| formula | symmetry | system | method | calculated largest eigenvalue gap in the neighborhood of the Fermi level [eV] | calculated energy separation between the highest filled and lowest empty states [eV] | net μ_spin per cell [Bohr magnetons] | maximum spin magnetic moment on a single atom [Bohr magnetons] |
|---|---|---|---|---|---|---|---|
| ZrHfGe₂O₈ | I4̄ | point defect v(Ge)× (site 1 of 2), 24-atom cell | HSE06@PBE | 3.387 | 2.075 | 4 | 0.449 |